cubic TiN in Fm$\bar{3}$m, open ledge along [11$\bar{2}$] on the (111) surface terminated by the N layer, most stable PBEsol step-edge termination at mid-range chemical potentials (least coordinated atom: N, CN 3), N-deficient by 1 per step repeat unit referenced to crystal plus terraces, without reconstruction, 1 layer high, derived from the (375) vicinal face with 7.4 Å terraces by r2SCAN+rVV10 on rescaled PBEsol geometries (remark: such dipoles came out smaller than the few measured ones) → step-edge dipole p$_{step}$ per unit cell along the step (positive if the work function drops) 2.616 D
reactant complex of the gas-phase protolysis Ir(acac)(CO)2 + HCOOH → Ir(HCOO)(CO)2 + Hacac, singlet; Hacac: acetylacetone (enol), acac: acetylacetonate by ωB97X-D3(BJ) → r(H–O) for the bond made in the reaction 1.75 Å, H-O MBO (bond formed on reaction) 0.05
cubic AlAs in F$\bar{4}$3m, shifted antiphase boundary (APB) on the (110) plane, after a lateral shift from the ideal structure by PBEsol on r2SCAN geometries (remark: not checked against measurements) → planar fault energy 585 mJ/m²
Σ5 (310)[001] symmetric tilt GB in CsCl-type RuAl with Sn on Ru sites, 1.18 solutes per nm² of boundary by GGA-PBEsol (remark: not checked against measurements) → segregation energy from the same sort of site in bulk RuAl (negative if bound) at the most stable site -1.07 eV
α-Al2O3 in R-3c, interstitial H next to interstitial O, charge 0, spin 1/2, about C1 symmetry, nucleus: Al with 6 O at 1.84 to 2.06 Å, 1.89 Å from the atom with the most spin by r2SCAN on HSE06 geometries (remark: this charge is never the stable one) → net unpaired spin inside the atomic Voronoi polyhedron -0.005 electrons
loss of a C atom from CCHCHC(C)CHC* to the Ru(0001) surface, leaving CCHCHCCHC* + C* by rev-vdW-DF2 → transition-state C–C bond length for the bond being broken 2.16 Å, modulus of the imaginary harmonic frequency of the transition structure on a rigid slab 144 cm⁻¹, net Bader charge on the adsorbate in the activated complex -1.55 e, zero-point energy correction to the forward activation energy -0.04 eV
gaseous BH2(NH3), name: amminedihydridoboron by binary-encounter-Bethe (BEB) theory on Hartree-Fock orbitals with an ωB97M-V threshold (remark: not checked against measurements) → total cross section for ionization by electron impact at 8 eV 0.604 Å², total cross section for ionization by electron impact at 10 eV 1.13 Å², total cross section for ionization by electron impact at 12 eV 1.55 Å², total cross section for ionization by electron impact at 15 eV 2.38 Å², total cross section for ionization by electron impact at 20 eV 3.55 Å², total cross section for ionization by electron impact at 30 eV 5.35 Å²
solution-phase equilibrium C$_{6}$H$_{4}$N$_{3}$⁻ + [Zn(H$_{2}$O)$_{6}$]²⁺ ⇌ [Zn(C$_{6}$H$_{4}$N$_{3}$)(H$_{2}$O)$_{5}$]⁺ + H$_{2}$O (solvent: water), ligand, in any protonation state: benzotriazole by PBE0-D3(BJ)/SMD//B3LYP-D4 with 12 explicit outer waters (remark: the same calculation in ωB97M-V/SMD missed its lab check; the method's mean absolute error on like measurements is 2.2 log units) → log10 of the association constant at 25 °C 4.1